Calculated properties

We ran PBE+D3(BJ) on As3 Bi2 I3 Sc2 in #12 and found that its electronic density of states near the Fermi level (within about 0.2 eV) is 0.169 states/eV per atom.